Computed values

We ran PET-OMAD-S (machine-learned potential) on cubic ordered ScSb$_{0.25}$P$_{0.75}$ (space group Pm$\bar{3}$m, No. 221) and found that its transverse sound velocity v$_t$ of the polycrystalline aggregate is 3.518 km s⁻¹ and its elastic-constant Debye temperature T$_D$ is 430.9 K.
We ran GGA-PBEsol on CdHgS2 (space group Cm) and found that its transverse sound velocity v$_t$ of the polycrystalline aggregate is 1.627 km s⁻¹ and its elastic-constant Debye temperature T$_D$ is 186.5 K.